Computed values

HSE06 ΔSCF on r2SCAN+rVV10 geometries gives a C atom (in C4H13N2OZr; bonded to 3 H and N; C-N 1.45 Å) of the adsorbed product of the step O-Zr(NMe2)3* + H2O → O-Zr(NMe2)2(OH)* + HNMe2 (earlier: Zr(NMe2)4 binds at O-H and loses NMe2 as HNMe2) on α-cristobalite SiO2(101) with 4.9 single silanols per nm² (coverage 0.61 per nm²) (remark: its lab check passed, but had no case like this; the product may have lower forms) a binding energy Eb of the carbon 1s level with respect to the vacuum level of the surface without adsorbates (calibrated to one measured line) of 291.65 eV.